Computed values

| Formula | Space group | Method | Crystallographic density Dx [g/cm3] | Average nearest-neighbour interatomic distance [Å] | a-axis length [Å] | Unit-cell edge length b [Å] | Unit cell dimension c [Å] | β (conventional cell) [degrees] |
|---|---|---|---|---|---|---|---|---|
| ZnCd2O3 | Cc | DFT (r2SCAN) | 6.412 | 2.043 | 5.964 | 10.46 | 5.914 | 108.3 |
| monoclinic Bi2Al3SbO6 | C2/m | DFT (PBEsol) | 7.428 | 2.083 | 5.290 | 9.160 | 6.841 | 104.9 |